DFT results

Formula & Symmetry & Functional & Result \\
\hline
La2N2Te & C2/c & r2SCAN & electrons per atom (filled shells, Te 5s) 1.6; band centre from the valence band top (filled shells, Te 5s) -11.00 eV; electrons per atom (filled shells, Te 5p) 4.5; band centre from the valence band top (filled shells, Te 5p) -2.59 eV \\
B$_{5}$Ni$_{12}$Zn & Immm, orthorhombic & r2SCAN & electrons per atom (filled shells, Ni 3d) 8.8; band centre from the Fermi level (filled shells, Ni 3d) -2.25 eV; electrons per atom (filled shells, Zn 3d) 9.9; band centre from the Fermi level (filled shells, Zn 3d) -7.54 eV; electrons per atom (filled shells, B 2p) 2.7; band centre from the Fermi level (filled shells, B 2p) -5.40 eV \\
C$_{9}$H$_{9}$BrCuN$_{5}$ & P$\bar{1}$, triclinic & r2SCAN+rVV10 & electrons per atom (filled shells, H 1s) 0.7; band centre from the valence band top (filled shells, H 1s) -6.22 eV; electrons per atom (filled shells, Br 4p) 5.7; band centre from the valence band top (filled shells, Br 4p) -1.36 eV \\
Li3Mg2RhO6 & C2/m & r2SCAN & electrons per atom (filled shells, Rh 4d) 6.7; band centre from the valence band top (filled shells, Rh 4d) -4.32 eV; electrons per atom (filled shells, O 2p) 5.2; band centre from the valence band top (filled shells, O 2p) -2.89 eV \\
MoO$_{8}$P$_{2}$ & C2/m, monoclinic & r2SCAN+rVV10 & electrons per atom (filled shells, Mo 4d) 3.4; band centre from the valence band top (filled shells, Mo 4d) -4.93 eV; electrons per atom (filled shells, P 3p) 1.1; band centre from the valence band top (filled shells, P 3p) -5.69 eV; electrons per atom (filled shells, O 2p) 4.9; band centre from the valence band top (filled shells, O 2p) -3.23 eV \\
Y6Rh2In & Immm & r2SCAN & electrons per atom (filled shells, In 5p) 2.6; band centre from the Fermi level (filled shells, In 5p) -1.74 eV \\
BiNbO$_{4}$ & Cmc2$_{1}$, orthorhombic & r2SCAN & electrons per atom (filled shells, Bi 6s) 1.8; band centre from the valence band top (filled shells, Bi 6s) -7.97 eV; electrons per atom (filled shells, Bi 6p) 1.2; band centre from the valence band top (filled shells, Bi 6p) -3.46 eV; electrons per atom (filled shells, Nb 4d) 2.5; band centre from the valence band top (filled shells, Nb 4d) -3.90 eV \\
Co$_{2}$Sc$_{2}$Sn & Cmmm, orthorhombic & r2SCAN & electrons per atom (filled shells, Sn 5p) 3.1; band centre from the Fermi level (filled shells, Sn 5p) -2.88 eV \\
CaY4Sb5 & Immm & r2SCAN+rVV10 & electrons per atom (filled shells, Y 4d) 2.0; electrons per atom (filled shells, Sb 5s) 1.6; band centre from the Fermi level (filled shells, Sb 5s) -8.46 eV; electrons per atom (filled shells, Sb 5p) 4.0; band centre from the Fermi level (filled shells, Sb 5p) -1.56 eV \\
Zr4GeP & P4/mcc & r2SCAN & electrons per atom (filled shells, P 3p) 3.6; band centre from the Fermi level (filled shells, P 3p) -4.40 eV \\
Br$_{12}$Mg$_{7}$S & R$\bar{3}$, rhombohedral & r2SCAN+rVV10 & electrons per atom (filled shells, S 3p) 5.5; band centre from the valence band top (filled shells, S 3p) -1.48 eV; electrons per atom (filled shells, Br 4p) 5.7; band centre from the valence band top (filled shells, Br 4p) -1.64 eV \\
Ag$_{3}$CaF$_{12}$ & R$\bar{3}$c, rhombohedral & r2SCAN & electrons per atom (filled shells, Ag 4d) 8.8; band centre from the Fermi level (filled shells, Ag 4d) -3.18 eV; electrons per atom (filled shells, F 2p) 5.5; band centre from the Fermi level (filled shells, F 2p) -1.91 eV \\
C$_{5}$H$_{5}$CuN$_{3}$O$_{5}$ & Pnma, orthorhombic & r2SCAN+rVV10 & electrons per atom (filled shells, Cu 3d) 9.3; band centre from the valence band top (filled shells, Cu 3d) -2.17 eV; electrons per atom (filled shells, C 2p) 2.3; band centre from the valence band top (filled shells, C 2p) -5.86 eV; electrons per atom (filled shells, O 2p) 4.6; band centre from the valence band top (filled shells, O 2p) -3.69 eV \\
C$_{2}$CrO$_{6}$Rb & R$\bar{3}$, rhombohedral & r2SCAN+U & electrons per atom (filled shells, Rb 4p) 6.0; band centre from the valence band top (filled shells, Rb 4p) -8.98 eV; electrons per atom (filled shells, Cr 3d) 4.1; band centre from the valence band top (filled shells, Cr 3d) -2.03 eV; electrons per atom (filled shells, C 2p) 1.4; band centre from the valence band top (filled shells, C 2p) -6.44 eV \\
BrCs$_{2}$I$_{5}$Nb & I4mm, tetragonal & r2SCAN+rVV10 & electrons per atom (filled shells, Br 4p) 5.3; band centre from the valence band top (filled shells, Br 4p) -3.29 eV \\
Hf3Pd12Cu & P4/mmm & r2SCAN & electrons per atom (filled shells, Hf 5d) 2.7; band centre from the Fermi level (filled shells, Hf 5d) -3.27 eV; electrons per atom (filled shells, Pd 4d) 9.3; band centre from the Fermi level (filled shells, Pd 4d) -3.02 eV; electrons per atom (filled shells, Cu 3d) 9.8; band centre from the Fermi level (filled shells, Cu 3d) -1.89 eV \\
Heusler Cu2InNd & - & r2SCAN & electrons per atom (filled shells, Nd 5d) 2.7; band centre from the Fermi level (filled shells, Nd 5d) -2.17 eV; electrons per atom (filled shells, Cu 3d) 9.7; band centre from the Fermi level (filled shells, Cu 3d) -2.80 eV; electrons per atom (filled shells, In 5s) 1.2; band centre from the Fermi level (filled shells, In 5s) -5.79 eV \\
NH4OCN & P4/nmm & r2SCAN+rVV10 & electrons per atom (filled shells, C 2p) 1.9; band centre from the valence band top (filled shells, C 2p) -4.33 eV; electrons per atom (filled shells, H 1s) 0.5; band centre from the valence band top (filled shells, H 1s) -7.12 eV; electrons per atom (filled shells, O 2p) 4.6; band centre from the valence band top (filled shells, O 2p) -3.62 eV \\
BaGaMg$_{2}$Rh & P4/mmm, tetragonal & r2SCAN & electrons per atom (filled shells, Ba 5p) 6.0; band centre from the Fermi level (filled shells, Ba 5p) -14.17 eV; electrons per atom (filled shells, Rh 4d) 8.8; band centre from the Fermi level (filled shells, Rh 4d) -2.59 eV; electrons per atom (filled shells, Ga 4s) 1.5; band centre from the Fermi level (filled shells, Ga 4s) -6.07 eV \\
HfNSnZr & P$\bar{6}$m2, hexagonal & r2SCAN & electrons per atom (filled shells, Hf 5d) 2.8; band centre from the Fermi level (filled shells, Hf 5d) -3.48 eV; electrons per atom (filled shells, Zr 4d) 2.9; band centre from the Fermi level (filled shells, Zr 4d) -2.93 eV; electrons per atom (filled shells, Sn 5s) 1.4; band centre from the Fermi level (filled shells, Sn 5s) -8.07 eV \\
Na2SrHgSb2 & Pmc21 & r2SCAN+rVV10 & electrons per atom (filled shells, Hg 5d) 9.9; band centre from the valence band top (filled shells, Hg 5d) -7.42 eV; electrons per atom (filled shells, Sb 5s) 1.8; band centre from the valence band top (filled shells, Sb 5s) -8.96 eV; electrons per atom (filled shells, Sb 5p) 4.6; band centre from the valence band top (filled shells, Sb 5p) -1.79 eV \\
LaSc2Pt4Al & R-3m & r2SCAN & electrons per atom (filled shells, La 5d) 2.1; band centre from the Fermi level (filled shells, La 5d) -2.28 eV; electrons per atom (filled shells, La 4f) 0.2; band centre from the Fermi level (filled shells, La 4f) -1.92 eV; electrons per atom (filled shells, Sc 3d) 1.8; band centre from the Fermi level (filled shells, Sc 3d) -2.93 eV \\
AuNiScZn & F$\bar{4}$3m, cubic & r2SCAN & electrons per atom (filled shells, Sc 3d) 2.1; band centre from the Fermi level (filled shells, Sc 3d) -2.59 eV; electrons per atom (filled shells, Ni 3d) 9.0; band centre from the Fermi level (filled shells, Ni 3d) -1.58 eV; electrons per atom (filled shells, Au 5d) 9.6; band centre from the Fermi level (filled shells, Au 5d) -5.46 eV \\
Ga$_{3}$NiTi$_{4}$ & Pmm2, orthorhombic & r2SCAN & electrons per atom (filled shells, Ti 3d) 2.9; band centre from the Fermi level (filled shells, Ti 3d) -1.51 eV; electrons per atom (filled shells, Ni 3d) 8.8; band centre from the Fermi level (filled shells, Ni 3d) -2.39 eV; electrons per atom (filled shells, Ga 4s) 1.1; band centre from the Fermi level (filled shells, Ga 4s) -6.95 eV \\